Simulation summary

According to DFT (r2SCAN), In3Al2P3As2 [R3m] has a formation energy of -0.47 eV/atom. According to DFT (r2SCAN), rhombohedral Ga4InPSb4 [No. 160] has a formation energy of -0.21 eV/atom. According to BEEF-vdW, hexagonal CdMgSSe [No. 186] has a formation energy of -1.02 eV/atom. At the DFT (LDA) level, rhombohedral Ag2ScNaCl6 [No. 146] (remark: doubtful: it includes the strain energy of another functional's geometry) shows a formation energy of -1.50 eV/atom. According to r2SCAN+D3(BJ)-ATM+SOC, tetragonal ordered Ta0.5Nb2.5Si [No. 115] has a formation energy of -0.41 eV/atom. According to hybrid DFT (HSE06), monoclinic InAlGa2As3Sb [No. 8] has a formation energy of -0.40 eV/atom. According to DFT (r2SCAN), monoclinic NaHS [No. 5] (remark: doubtful) has a formation energy of -0.82 eV/atom. When NaHS (R-3m) is measured, the formation enthalpy is -56.5 kcal/mol (298 K). At the mBEEF level, Nb2Ir3 [Immm] shows a formation energy of -0.51 eV/atom. According to r2SCAN+rVV10, Hf2TiSe6 [C2/m] has a formation energy of -1.45 eV/atom. According to AM05, D022 Al3Nb (remark: doubtful: it includes the strain energy of another functional's geometry) has a formation energy of -0.43 eV/atom. According to DFT (PBEsol), rhombohedral SnPb3S2Se2 [No. 166] has a formation energy of -0.52 eV/atom. According to DFT (r2SCAN), orthorhombic Pb3SnS3Se [No. 47] has a formation energy of -0.61 eV/atom. According to DFT (LDA), cubic LiRu2W [No. 225] has a formation energy of -0.03 eV/atom. At the RPA@r2SCAN level, B2CSe [I-42d] shows a formation energy of -0.03 eV/atom. According to MS-PBEl, orthorhombic Pb3ZnO4 [No. 25] (remark: doubtful: it includes the strain energy of another functional's geometry) has a formation energy of -0.95 eV/atom. At the rSCAN level, trigonal ordered In1.5Ga0.5Sb [No. 164] shows a formation energy of 0.06 eV/atom.